DFT results

| Compound | System | Theory | Result |
|---|---|---|---|
| entrance-channel complex of the gas-phase Sn(NH2)Cl + NH3 → Sn(NH2)2 + HCl protolysis | singlet | ωB97X-D3(BJ) | H-Cl internuclear distance for the bond formed in going from reactants to products 2.77 Å; hydrogen-chlorine bond order from Mayer analysis for the bond that the reaction forms 0.03 |
| entrance-channel complex of the gas-phase Ta(CH3)3Cl2 + HBr → Ta(CH3)3BrCl + HCl protolysis | singlet | ωB97X-D3(BJ) | H-Cl internuclear distance for the bond formed in going from reactants to products 2.54 Å; hydrogen-chlorine bond order from Mayer analysis for the bond that the reaction forms 0.03 |
| entrance-channel complex of the gas-phase Ta(OH)3Cl2 + H2O → Ta(OH)4Cl + HCl protolysis | singlet | ωB97X-D3(BJ) | H-Cl internuclear distance for the bond formed in going from reactants to products 2.48 Å; hydrogen-chlorine bond order from Mayer analysis for the bond that the reaction forms 0.04 |
| saddle point for the gas-phase VOCl3 + N2H4 → VO(NH2NH)Cl2 + HCl protonolysis reaction | singlet path | ωB97X-D3(BJ) | length of the forming H–Cl bond 1.95 Å; Mayer bond order between the bond-forming H and Cl atoms 0.27 |